Calculated properties

With ωB97X-D3(BJ), we obtain for gaseous Cr(C6H6) (name: (benzene)chromium) a Hirshfeld charge on Cr of -0.18 e, a Hirshfeld charge on the benzene ligand of 0.18 e, an unpaired spin population on chromium from Hirshfeld analysis of 5.72 and a Hirshfeld spin population on the benzene ligand of 0.28.